DFT results

Task: estimate the mBEEF result for BaCaCd2Ag2 [P-3m1].
Answer: density of states within about 0.2 eV of the Fermi level 0.625 states/eV per atom

Q: What does HISS give for BeCdGe2P4 [I-4]?
A: The calculated smallest direct gap is 2.326 eV and the hole mass (harmonic mean over directions) is 0.263 m_e.

Task: estimate the OFR2 result for titanium copper silicide (TiCu2Si) [No. 123].
Answer: calculated band gap 0.00 eV

Q: What does SevenNet-0 (machine-learned potential) give for antifluorite Li2Te?
A: The lowest optical phonon at the zone centre (negative if imaginary) is 208.9 cm⁻¹.

Q: What does r²SCAN+rVV10 give for GeBiSe3 [No. 162]?
A: The electron effective mass is 0.14 electron masses.

Q: What does r²SCAN give for the Li-Zr-Pd-In compound LiZrPdIn [No. 216]?
A: The density is 7.688 g/cm³, the mean distance to the nearest neighbour is 2.819 Å, the lattice constant a is 6.511 Å and the mean distance from the Zr site to its 8 nearest neighbours is 2.819 Å.

Q: What does PBEsol give for the Li-Ru compound LiRu [No. 187]?
A: The density is 6.821 g/cm³, the mean distance to the nearest neighbour is 2.585 Å, the lattice constant a is 2.585 Å, the lattice constant c is 4.542 Å and the mean distance from the Ru site to its 12 nearest neighbours is 2.652 Å.

Task: estimate the r²SCAN result for As2GaN3 [No. 156].
Answer: volume 16.5 Å³ per atom

Task: estimate the r²SCAN result for indium gallium aluminum phosphide (InGaAlP3) [No. 156] (remark: without LO-TO splitting).
Answer: highest zone-center phonon 442 cm⁻¹

Q: What does PET-OMAD-S (machine-learned potential) give for the Cd-Pb-Bi compound CdPbBi2 [No. 122]?
A: The volume is 39.0 Å³ per atom.

Task: estimate the PBEsol result for V2RhSi2 [P4/mbm] (on the lattice of Ti2RhSi2).
Answer: magnetic moment 0.29 μB per atom

Task: estimate the PBEsol result for the Co-In compound Co2In3 [No. 164].
Answer: volume 17.1 Å³ per atom